Calculations on an O atom (bonded to 1 Ga and 2 Zn; to 2 In, 1 Ga and 1 Zn without the defect; 2.79 Å from the defect) at an O vacancy (charge +2; the missing O was bonded to 1 In, 1 Ga and 1 Zn; nearest metals Zn at 2.4 Å, Ga at 2.7 Å, In at 2.8 Å, Zn at 3.2 Å and Zn at 3.3 Å) in amorphous In-Ga-Zn-O (In:Ga:Zn = 5:1:6) with r²SCAN (remark: not checked against measurements; a learned potential made the glass; without the cell's charged background, about 0.2 eV higher per unit of positive charge; with the core hole its sign may differ) yield an initial-state O 1s binding-energy shift (relative to its element's mean in the defect-free film) of -0.08 eV and an initial-state O 1s binding-energy shift (relative to the same atom without the defect) of -0.20 eV.
With scalar-relativistic r²SCAN, we obtain for an isolated pair of neutral Mn and Co atoms (lowest electronic state found, the interaction energy over the bare nuclei's repulsion) (remark: not checked against measurements) a screening function (0.25 Å apart) of 0.189, a screening function (0.3 Å apart) of 0.146, a screening function (0.35 Å apart) of 0.116, a screening function (0.4 Å apart) of 0.0939, a screening function (0.45 Å apart) of 0.0740 and a screening function (0.5 Å apart) of 0.0572.
Calculations on an N atom (bonded to 2 C and Hf) of intact adsorbed Hf(NMe2)4 on bare TiN(100) (coverage 0.86 per nm²) with r²SCAN ΔSCF on r²SCAN+rVV10 geometries (remark: its lab check passed, but had no case like this) yield an initial-state part of the N 1s shift (relative to the substrate's own line) of 0.02 eV.
With r²SCAN with a full core hole, we obtain for an O atom (neighbours Ga at 1.90 Å (which has 4 O), Zn at 2.03 Å (4 O), Zn at 2.05 Å (4 O), Zn at 2.08 Å (4 O)) in amorphous InGaZnO4 of low density (5.53 g/cm³) (defect-free, quenched sample 3, 1 eV broadening, energy scale calibrated to ZnO's measured peak) (remark: not checked against measurements; a learned potential made the glass) a peak cross-section of the O K-edge absorption (1st of 2 peaks) of 1.20 Mb and a peak cross-section of the O K-edge absorption (2nd of 2 peaks) of 0.76 Mb.
Calculations on Si–N hydrolysis of SiH2(NH2)-NHSiH3 (H-rich nitride/polysilazane cluster model) in pure water (3 further explicit waters, in pure water, associative path) with PBE0-D3(BJ)/SMD//B3LYP-D4 (remark: this method missed its lab check; the change with temperature is unreliable; ωB97M-V's Si-N barriers are far below those from measured etch rates) yield a log10 of the Eyring rate per bond in s⁻¹ (80 °C, in pure water) of 0.5 and a log10 of the Eyring rate per bond in s⁻¹ (160 °C, in pure water) of 1.2.
Calculations on wz-GaN with Ge and compensating vacancies on 6.25% and 2.08% of the cation lattice sites, respectively (stress-free, one quasi-random Ga44Ge3N48 cell, single domain) with GGA-PBEsol (remark: not checked against measurements) yield an elastic constant C11 of 329 GPa, an elastic constant C12 of 121 GPa, an elastic constant C13 of 88 GPa, an elastic constant C33 of 364 GPa and an elastic constant C44 of 88 GPa.
With r²SCAN+rVV10//rev-vdW-DF2, we obtain for CH3CH(CH3)NCH2 adsorbed on Ni(111) (remark: the same calculation in rev-vdW-DF2 missed its lab check) an adsorption energy (negative if bound) of -1.68 eV and a formation energy (against CH4(g), NH3(g) and H2(g)) of 3.03 eV.
Calculations on the reaction Al* + 3 F* + 2 H(Me2amd)(g) → AlF(Me2amd)2(g) + 2 HF(g) (Me2amd = N,N'-dimethylacetamidinate) at the added Al atom (originally bonded to 5 F) on α-AlF3(01-12) + 1 AlF3 (1.92 nm² cell) with r²SCAN+rVV10 (remark: this method missed its lab check on which materials etch) yield an overall reaction energy per atom removed of 3.71 eV.
Calculations on the polar Pca2₁ phase of ZrO2 with 3.12 cat.% Ba and compensating vacancies on 1.56% of O sites (clamped to the polar phase's (001) plane at +3% biaxial strain, in its own lowest orientation, one quasi-random Zr31BaO63 cell) with GGA-PBEsol (remark: not checked against measurements) yield a shortest edge of the pseudocubic cell of 4.966 Å, a middle edge of the pseudocubic cell of 5.204 Å and a longest edge of the pseudocubic cell of 5.434 Å.
With HSE06-D3(BJ)//r²SCAN+rVV10 with a CCSD(T) cluster correction, we obtain for the etch step (*NH)(*O)2SiF + HF(g) + NH3(g) → (*NH)(*O)SiF2 + *OH + NH3(g) (HF breaking the Si-O back bond, with NH3 as the proton's relay; NH in place of one of the site's O neighbours) on OH-terminated SiO2(101) (α-cristobalite, single silanols, 4.9 OH nm⁻²) (1.63 nm² cell) (remark: r2SCAN+rVV10 missed its lab check on barriers; a barrierless path may exist; a lower adsorbed state, with the proton already passed, may exist; the saddle may be that of another motion) an activation barrier (from the adsorbed state) of 1.04 eV.
Calculations on the 180° domain wall on (10-10) in wurtzite ZnSe (the zigzag inversion boundary IDB*, at -3% biaxial strain across the polar axis) with HSE06 on r²SCAN+rVV10 geometries (remark: not checked against measurements) yield a wall energy of 154.5 mJ/m² and a barrier for the whole wall to move one step of 272.1 mJ/m².
With RPBE ΔSCF on r²SCAN+rVV10 geometries, we obtain for an N atom (bonded to 2 C and Si, and to Mo of the surface) of intact adsorbed SiMe3(NEt2) on bare Mo(110) (coverage 0.89 per nm²) (remark: its lab check passed, but had no case like this) a core-level N 1s binding energy (from the Fermi level, calibrated to one measured line) of 399.32 eV.
With ωB97M-V/SMD//B3LYP-D4, we obtain for the aqueous cleavage of the B-O bond of BF2-OSi(OH)3 (a cluster model of borosilicate glass) by H3PO4 (3 further explicit waters, etchant at 1 mol/L, associative path) (remark: this method missed its lab check; rough, as its top isn't a saddle) a gas-phase electronic part of the Gibbs energy barrier at 25 °C of 63.6 kJ/mol, a continuum solvation part of the Gibbs energy barrier at 25 °C of 18.7 kJ/mol, a zero-point part of the Gibbs energy barrier at 25 °C of -4.3 kJ/mol, a thermal enthalpy part of the Gibbs energy barrier at 25 °C of 1.4 kJ/mol and an entropic (-TΔS) part of the Gibbs energy barrier at 25 °C of -4.5 kJ/mol.
Calculations on an O atom (bonded to 2 In, 1 Ga and 1 Zn; 3.04 Å from the defect) at an O vacancy holding one H (charge -1; as H on metal; the missing O was bonded to 2 In, 1 Ga and 1 Zn; nearest metals Zn at 1.8 Å, In at 1.8 Å, Zn at 2.5 Å, In at 2.7 Å and In at 3.5 Å) in amorphous In-Ga-Zn-O (In:Ga:Zn = 4:1:1) with r²SCAN (remark: not checked against measurements; a learned potential made the glass; it may ionize in a larger cell; metals trap two of the electrons, and in HSE06 such forms are almost never as stable as charge +1; without the cell's charged background, about 0.2 eV higher per unit of positive charge; with the core hole its sign may differ) yield an initial-state O 1s binding-energy shift (relative to its element's mean in the defect-free film) of 0.49 eV and an initial-state O 1s binding-energy shift (relative to the same atom without the defect) of 0.22 eV.
Calculations on the carbon–vacancy pair moving on the oxygen sublattice in HfO2 in Pca2_1, orthorhombic (path: the lowest for long-range travel along one line, charge -2) with GGA-PBEsol (remark: not checked against measurements) yield a migration barrier of 2.83 eV.
With optB88-vdW//rev-vdW-DF2, we obtain for an adsorption layer of C6H6 on the (10-11) facet of hexagonal MoSi2 with silicon termination (1.07 nm² cell) (remark: not checked against measurements; a wider cell binds a lone adsorbate more strongly) a mean adsorption energy per adsorbate (negative if bound) (0.9 per nm²) of 0.01 eV.
Calculations on TiO2:Mg (rutile, 1 Mg_Ti + 1 V_O in 8 f.u.) (lowest arrangement found, (110) film clamped to the lattice of MoO2, space group P1) with r²SCAN+rVV10 (remark: not checked against measurements; for one orientation of the dopants) yield an effective coordination number of Ti of 5, a largest displacement of Ti from its ideal site of 0.43 Å and a largest displacement of O from its ideal site of 0.17 Å.
With CCSD(T)//ωB97X-D3(BJ), we obtain for the gas-phase dissociative ionization e⁻ + ZrClBr → ZrCl + Br⁺ + 2 e⁻ (remark: not checked against measurements; a ground state's spin is unsure) a thermochemical threshold energy at 0 K of 16.46 eV.
Calculations on In_Se in free-standing monolayer 2H-MoSe2 with HSE (remark: such values missed their lab check) yield a transition level above valence band (+1/0) of 0.52 eV, a transition level below conduction band (+1/0) of 1.45 eV, a transition level relative to the vacuum level (+1/0) of -5.20 eV, a transition level above valence band (0/-1) of 1.42 eV, a transition level below conduction band (0/-1) of 0.56 eV and a transition level relative to the vacuum level (0/-1) of -4.31 eV.
Calculations on C on O's site in wurtzite ZnO in P63mc (charge 0, Cs symmetry, local vibrational mode: the only one) with r²SCAN (remark: may lie within the host's longitudinal optical band) yield a share of the mode's kinetic energy (on the defect's C) of 0.83, a share of the mode's kinetic energy (on a Zn 1.99 Å from the defect's C, the higher in share of 2 such) of 0.02, a share of the mode's kinetic energy (on a Zn 1.99 Å from the defect's C, the lower in share of 2 such) of 0.02 and an angle of the motion from the c axis (for the defect's C) of 60 degrees.
Calculations on CoCp(CO)2 adsorbed on bare NiAl(110) (coverage 1.08 per nm², intact) with r²SCAN+rVV10 yield a net Bader charge on the adsorbate of -0.77 e and a work function change on adsorption of -0.68 eV.
With transition-state theory on rev-vdW-DF2//r²SCAN+rVV10, we obtain for the reaction SiH2* → SiH* + H* (decomposition of an adsorbed fragment; the group's H moves to a surface Ge atom that is bonded to its site) bridging neighbouring atoms of two dimers in one row (Ge and Ge) on otherwise clean Ge(001)-2×1 under +1.5% in-plane strain (2.64 nm² cell) (remark: r2SCAN+rVV10 missed its lab check on barriers; a state with two lone dangling bonds may have a lower, spin-polarized form) a log10 of the rate constant of crossing the barrier in s⁻¹ (300 °C) of 7.1, a log10 of the rate constant of crossing the barrier in s⁻¹ (400 °C) of 8.0 and a log10 of the rate constant of crossing the barrier in s⁻¹ (500 °C) of 8.7.
With RPBE, we obtain for beta′-AgZn in Pm-3m, cubic (remark: not checked against measurements) a Fermi surface area summed over both spins of 36.0 Å⁻², a mean Fermi velocity of 14.6 ×10⁵ m/s and a density of states at the Fermi level of 0.261 states/(eV atom).
Calculations on the gas-phase reaction BMe2(iPr) → BMe2 + iPr with r²SCAN-D4//PBE0-D3(BJ) (remark: not checked against measurements) yield a bond dissociation enthalpy at 298 K of 361.1 kJ/mol.